Calculated properties

formula	symmetry	theory	result
Y2InH	P4/nmm	r²SCAN	formation energy per atom -0.58 eV/atom
Ba3Al2Si3	P-62m	vdW-DF3-opt2	formation energy per atom -0.37 eV/atom
RuIr2ZnGa2Ge2	Pnna	HSE	calculated band gap 0.10 eV
Fe2Pd	P4/nmm	r²SCAN	rigidity modulus 59 GPa; Young modulus 158 GPa
ordered Ba0.25Sr1.75GaNbO6	P-4	PBE0	calculated band gap 5.76 eV
Ta2MnB2	P4/mbm	r²SCAN	V/N 11.2 Å^3/atom
Zn4Sn2SeS3Cl8	P2/c	r2SCAN+rVV10	calculated E_P at the smallest direct gap 0.48 eV
CuPd3O4	Pmna	r2SCAN+rVV10	highest magnetic moment on any atom 0.57 μB; saturation magnetisation μ_0M_s 0.00 T; energy change from FM to the most stable non-FM ordering -44 meV per magnetic atom